DFT results

compound, symmetry, case, method, remark, theoretical bandgap energy [eV], lab value
Sc4Se3STe2, C2, -1% biaxial strain in the (010) plane, DFT-PBEsol, -, 0.28, -
6H-SiC, P63mc, -, hybrid DFT (HSE06), -, 2.92, "band gap 2.86 eV (6H, 300 K)"
calcium titanate-type magnesium aluminate, -, uniaxial strain ∥ [001]: +0.5%, GW (G0W0 from r2SCAN), -, 8.26, -
SeTeW, "Pm, No. 6", -, HSE06+D3(BJ), -, 1.21, -
AlAuF₆, "R3̄, No. 148", -, r2SCAN+D3(BJ)-ATM, "doubtful: a missing or small moment may come from starting with too little spin, or none", 0.00, -
AlGa₃Sb₄, "Amm2, No. 38", uniaxial strain ∥ [001]: +1.2%, DFT (LDA), -, 0.00, -
AlBN₂, "P4̄m2, No. 115", -, hybrid DFT (HSE06), -, 4.00, -
PdPtTe₄, "P2₁/c, No. 14", -, rVV10, -, 0.00, -
AgCs₃F₆, "P1̄, No. 2", at a pressure of 4 GPa, hybrid DFT (HSE06), "doubtful: the cells may be in different spin or electronic states, so their differences needn't come from the stated change", 2.23, -
IrLiSe₂, "R3̄m, No. 166", -1.5% isotropic strain within the (112̄0) plane, hybrid DFT (HSE06), -, 1.61, -
CuS₆Y₃, "P1̄, No. 2", -, hybrid DFT (HSE06), -, 0.65, -
CGaTi₃, "Pm3̄m, No. 221", -, SCAN+rVV10, -, 0.00, -
Ir₂TaTi₃, "Cmmm, No. 65", -, HISS, -, 0.00, -
LuZr3In2, P-3m1, on the lattice of HfZr3In2, hybrid DFT (HSE06), -, 0.00, -
HgMg₂Se₆Zn₃, "P3m1, No. 156", -, N12-SX, -, 1.43, -
ScWN3, Ama2, on the lattice of YWN3, DFT-PBEsol, -, 1.05, -
HI₂K, "I4/mcm, No. 140", +3% isotropic strain within the (001) plane, hybrid DFT (HSE06), -, 4.60, -
AlBGaInSb₄, "I4̄, No. 82", -, SCAN, -, 0.58, -
CaCd₂Se₄Zn, "R3m, No. 160", at a pressure of 4 GPa, DFT (LDA), -, 0.74, -
RbCdCl3, P63/mmc, -1.5% biaxial strain in the (10-10) plane, hybrid DFT (HSE06), -, 4.91, -
Zr2IClBr4, Pm, -, sX-LDA, -, 0.51, -
CLiSc, "F4̄3m, No. 216", uniaxial strain ∥ [111]: +1%, DFT (LDA), -, 0.90, -
CaS (calcium sulfide), "P6₃/mmc, No. 194", uniaxial strain ∥ [112̄0]: +1%, DFT (LDA), -, 2.34, unstrained CaS (Fm-3m): band gap 4.4 eV (indirect)
HfS₃ (hafnium trisulfide), "P2₁/m, No. 11", uniaxial strain ∥ [010]: -3%, HSE06+D3(BJ), -, 1.60, "unstrained HfS3 (ZrSe3 type, P21/m): optical gap 2.8 eV (optical absorption)"
KSe₂Tl, "I4/mcm, No. 140", -, DD-r2SCANH, -, 2.17, -
GdScO3, Pnma, -, hybrid DFT (HSE06), -, 6.13, -
NiO₄Sr₃, "R3̄c, No. 167", -, GW (G0W0 from r2SCAN), -, 2.96, -
TiSi4C5, R3m, -, hybrid DFT (HSE06), -, 1.73, -
wurtzite cadmium selenide, "P6₃mc, No. 186", -, hybrid DFT (HSE06), -, 1.57, "band gap 1.74 eV (α, 298 K)"
N₃WZr₂, "P3̄m1, No. 164", -, hybrid DFT (HSE06), -, 0.00, -
TiPt6Si4, P-6m2, -, DFT-PBEsol, -, 0.00, -
LaLuMgO₆Si, "R3, No. 146", -, HISS, -, 7.69, -